DFT results

When Zn2Se3O (#224) is calculated with DFT-r2SCAN (remark: doubtful: the cell and its end members may not have kept one structure), the mixing energy relative to ZnO2 and ZnSe2 in the Fm-3m structure is 114.9 meV/atom.